First-principles data

Crystal, Symmetry, Case, Method, Remark, Principal component of A(¹⁷⁷Hf) with the smallest absolute value [MHz], Intermediate-magnitude principal value of the ¹⁷⁷Hf hyperfine tensor [MHz], Largest-magnitude principal value of the ¹⁷⁷Hf hyperfine tensor [MHz]
monoclinic HfO2, P21/c, "F on O's site next to Zr on Hf's site, charge 0, spin 1/2, on the O site with 3 Hf at a mean 2.08 Å, about C1 symmetry, nucleus: Hf with 7 O at 2.04 to 2.25 Å, 5.79 Å from the atom with the most spin", HSE06, hardly checked against measurements for such a metal; the isotropic part lacks core polarization, 4.64, 4.99, 5.22